Calculated properties

formula & method & calculated band gap [eV] \\
\hline
TiNiSi-type SnPdLa & DFT-r2SCAN & 0.00 \\